DFT results

Crystal, Space group, Case, Functional, Electronic DOS in a window of about ±0.2 eV centered on the Fermi energy [states/eV per atom]
CaLaIrCu, Amm2, "(110) surface, 8.6 Å film", BEEF-vdW, 0.552